{"formula": "a-Ga-Zn-O (cation ratio Ga:Zn = 1:2)", "case": "O atom (bonded to 1 Ga and 2 Zn at 1.83 to 1.92 Å), defect-free quenched configuration #5", "xc": "HSE06 on r²SCAN geometries", "remark": "such values missed their lab check; a learned potential made the glass", "¹⁷O quadrupole coupling C_Q (eQV_zz/h) [MHz]": 3.94}
{"formula": "*MoO₂I₂ → *MoOI₂ + *O on CH₃*-precovered Mo(110), 7.1 CH₃* nm⁻²", "case": "surface cell area 1.12 nm²", "xc": "harmonic transition-state theory on optB88-vdW//rev-vdW-DF2", "remark": "the same calculation in rev-vdW-DF2 missed its lab check on clean surfaces' barriers; the saddle has no imaginary mode on a rigid slab; may be too fast, as any rise to the separated fragments isn't counted", "base-10 logarithm of the forward reaction rate constant in s⁻¹ at 200 °C": 7.0, "base-10 logarithm of the forward reaction rate constant in s⁻¹ at 300 °C": 8.0, "base-10 logarithm of the forward reaction rate constant in s⁻¹ at 400 °C": 8.7, "common logarithm of the reaction probability per surface collision from the gas phase at 300 °C, layer blocking not included": 0.0}
{"formula": "GaAlAs₂ (space group P-4m2) in which Zn replaces 3.12% of the Al atoms (3.4×10²⁰ cm⁻³)", "case": "ordered alloy, neutral dopants in a periodic supercell, undoped r2SCAN lattice parameters, without SOC", "xc": "LAK on r²SCAN geometries", "remark": "not checked against measurements", "energy separation of the Γ valley from the lowest conduction band minimum in the undoped crystal [eV]": 0.144, "change in Γ-valley energy upon doping, measured from the conduction band edge [eV]": -0.003, "undoped-host energy of the Γ–M conduction valley 0.94 of the way from Γ toward M, measured from the CBM [eV]": 0.248, "Δ energy of the conduction valley 0.94 of the way from Γ to M above the CBM, doped vs. undoped [eV]": 0.009}
{"formula": "interstitial Sn in PSG, P/Si = 0.125", "case": "in the 0 charge state, mean over the most stable site of each cell", "xc": "DD-PBE0 on r²SCAN geometries", "remark": "not checked against measurements; the glass is a bond-switching model", "solution energy (atomic Sn reference) [eV]": -1.20}